Simulation summary

[GGA-PBEsol] TaSi3C4 (Cm, monoclinic), v_Si (q = 0) (site 3 of 3), supercell of 24 atoms (remark: doubtful: a label or description may not fit the structure that was computed): electronic DOS in a window of about ±0.4 eV centered on the Fermi energy = 0.264 states/eV per atom
[GGA-PBEsol] NbPt2Si3 (Pmc21), As substituting for Si (next to 1 Nb, 5 Pt and 2 Si), 1 in 12: electronic DOS in a window of about ±0.4 eV centered on the Fermi energy = 0.286 states/eV per atom
[r²SCAN] In2PSb (R-3m, rhombohedral), Sn_Sb, with 25% tin: electronic DOS in a window of about ±0.4 eV centered on the Fermi energy = 0.403 states/eV per atom
[TPSS] Nb4VC2N3 (P-6m2), Mn substituting for V, 1 in 4: electronic DOS in a window of about ±0.4 eV centered on the Fermi energy = 0.422 states/eV per atom, spin polarization around the Fermi energy = -7.57 %, M_tot per cell = 1.446 μB, largest single-site spin moment (m_max) = 0.926 μB
[GGA-PBE] Y2TeSe (R-3m, rhombohedral): electronic DOS in a window of about ±0.4 eV centered on the Fermi energy = 0.432 states/eV per atom
[GGA-PBE] NbCrN (P4/nmm), Cu substituting for Cr, under -1.2% of biaxial strain in the (001) plane, 25% Cu: electronic DOS in a window of about ±0.4 eV centered on the Fermi energy = 0.474 states/eV per atom
[rev-vdW-DF2] ZrNbS3Te (P3m1, trigonal), Sc_Zr, 1-in-4 replacement: electronic DOS in a window of about ±0.4 eV centered on the Fermi energy = 0.652 states/eV per atom
[r²SCAN] Nb2MoSi6 (C222, orthorhombic), v_Mo (q = 0), supercell of 36 atoms: electronic DOS in a window of about ±0.4 eV centered on the Fermi energy = 0.314 states/eV per atom